Calculated properties

| formula | case | functional | remark | binding energy Eb of the carbon 1s level with respect to the vacuum level of the surface without adsorbates (calibrated to one measured line) [eV] |
|---|---|---|---|---|
| α-cristobalite SiO2(101) with 4.9 Q³ silanols/nm² | C atom (in C6H15HfO3; bonded to H, O and 2 C; one of 2 alike) of the adsorbed product of the step O-Hf(OiPr)3* + H2O → O-Hf(OH)(OiPr)2* + iPrOH (earlier: Hf(OiPr)4 monomer binds at O-H and loses OiPr as iPrOH), surface coverage 0.61 nm⁻² | HSE06 ΔSCF on r²SCAN+rVV10 geometries | its lab check passed, but had no case like this; the product may have lower forms | 292.05 |